First-principles data

methylated amorphous SiO2 (a model of SiOCH), with 2.8 Si-CH3 and 1.4 OH per nm², reaction BuCHCH2 → C6H12(CH3)* (in which the surface's Si-C bond parts, with what it took from the surface in brackets; BuCHCH2 = 1-hexene), 1.45 nm² cell by r2SCAN+rVV10 (remark: one patch of a glass that a learned potential made; the slab may have a lower form) => Bader partial charge on the reacting Si atom in the transition-state structure 3.05 e
a-Si₃N₄ slab terminated by NH₂ (4.3 nm⁻²) and NH (4.3 nm⁻²), reaction [C5H7O2]* + MoCl5 → Cl* + [C5H7O2]MoCl4 at a full inhibitor layer of acetylacetone (enol) (bound by Hacac + NH2* → C5H7O2* + NH3; 3.4 per nm²), less one molecule per cell,, 1.16 nm² cell by r2SCAN+rVV10 (remark: one patch of a glass that a learned potential made; the slab has a lower form) => Bader partial charge on the reacting Si atom in the transition-state structure 3.07 e, Bader partial charge on the reacting O atom in the transition-state structure -1.22 e, Bader partial charge on the reacting Mo atom in the transition-state structure 2.08 e, Bader partial charge on the reacting Cl atom in the transition-state structure -0.53 e